{"formula": "reaction Ru(EtCp)(dmpd)* → Ru(cyclo[C(CHCH3)CHCHCHCH])(dmpd)* + H* on Ru(0001)", "case": "dmpd: 2,4-dimethylpentadienyl", "xc": "r2SCAN+rVV10//rev-vdW-DF2", "remark": "this method puts whole depositions too far uphill; an adsorbed state has a lower form, perhaps behind a barrier", "reaction energy for separately adsorbed reactants and products [eV]": -3.01}